Computed values

r²SCAN+rVV10 predicts that monoclinic (P21/c) HfO2 with Ba on 3.12% of the cation sites and Mo on 3.12% of the cation sites (stress-free, one quasi-random Hf30BaMoO64 cell) has an average effective coordination number of Ba of 6.6, a mean bond length at Ba sites of 2.470 angstrom, an average effective coordination number of Hf of 6.7, a mean bond length at Hf sites of 2.127 angstrom, an average effective coordination number of Mo of 6.0 and a mean bond length at Mo sites of 1.963 angstrom.